First-principles data

r2SCAN meta-GGA gives a free-standing (111) nanofilm (thickness 1.16 nm) of cubic TaC (tantalum monocarbide) (Fm-3m) (conduction along [10-1] at 300 K, 9 layers of atoms, each face ending in tantalum) (remark: not checked against measurements) a ballistic conductance per width (Fermi level shifted by -0.2 eV) of 5.19 G₀/nm, a ballistic conductance per width (Fermi level shifted by -0.1 eV) of 4.97 G₀/nm, a ballistic conductance per width (Fermi level shifted by +0.1 eV) of 8.67 G₀/nm and a ballistic conductance per width (Fermi level shifted by +0.2 eV) of 9.44 G₀/nm.